First-principles data

According to HSE, ZnMg2S2Se in Cmc21 has a formation energy of -1.32 eV/atom.
At the r²SCAN level, Mo2TiHfN2 in Imma shows a formation energy of -1.21 eV/atom.
At the r²SCAN level, BiNiLa in F-43m shows a formation energy of -0.76 eV/atom.
At the DFT-LDA level, Cu2RhBa in R3m (remark: doubtful: it includes the strain energy of another functional's geometry) shows a formation energy of -0.04 eV/atom.
At the rVV10 level, Zr2IrCo in Cmcm (remark: doubtful: it includes the strain energy of another functional's geometry) shows a formation energy of -0.60 eV/atom.
At the PET-OMat-S (machine-learned potential) level, Lu3ScGe4 in Cm shows a formation energy of -0.81 eV/atom.
At the DFT-LDA level, MnCr5 in Cmmm (remark: doubtful: it includes the strain energy of another functional's geometry) shows a formation energy of 0.02 eV/atom.
According to optB88-vdW, a two-dimensional structure of Cu2Sb2S5 in C2/m (1L) (remark: doubtful: it includes the strain energy of another functional's geometry) has a formation energy of -0.19 eV/atom.
According to GGA-PBEsol, ZnSc2Mg in P4/mmm has a formation energy of -0.20 eV/atom.
According to MACE-MPA-0 (machine-learned potential), NiTi2 in Fd-3m has a formation energy of -0.28 eV/atom. In the lab, it shows a formation enthalpy of -20 kcal/mol, or -0.289 eV/atom (298 K).
According to OFR2, Sn2SrTe3 in P-3m1 (remark: doubtful: it includes the strain energy of another functional's geometry) has a formation energy of -0.76 eV/atom.
At the MACE-MPA-0 (machine-learned potential) level, ZnCdMg2Se4 in Cm shows a formation energy of -0.96 eV/atom.
At the DFT-LDA level, CdPb4STe4 in R-3m (remark: doubtful: it includes the strain energy of another functional's geometry) shows a formation energy of -0.40 eV/atom.
At the MACE-MPA-0 (machine-learned potential) level, NiCo4Ru in Amm2 shows a formation energy of 0.09 eV/atom.
According to DFT-LDA, LaNaSe2 in R-3m has a formation energy of -1.73 eV/atom.
At the r2SCAN+D3(BJ) level, a two-dimensional structure of SnGeS2Se2 in Cm (1L) shows a formation energy of -0.28 eV/atom.
According to r²SCAN, In4Sc3YN8 in R3m has a formation energy of -1.01 eV/atom.
At the r²SCAN level, Cu2SiSe3 in Cc shows a formation energy of -0.36 eV/atom.
According to GGA-PBEsol, NbTiCAs in P-3m1 has a formation energy of -0.89 eV/atom.
According to HSE, HgCd3As8 in C222 (remark: doubtful: it includes the strain energy of another functional's geometry) has a formation energy of -0.12 eV/atom.
At the OFR2 level, MoCr5Ge2 in P-4m2 (remark: doubtful: it includes the strain energy of another functional's geometry) shows a formation energy of -0.06 eV/atom.
According to rev-vdW-DF2, ReMoSe4 in Cm has a formation energy of -0.40 eV/atom.
At the r²SCAN level, InPbCsCl6 in P312 shows a formation energy of -1.59 eV/atom.
According to GGA-PBEsol, Zn2In3MnS8 in R-3m has a formation energy of -0.63 eV/atom.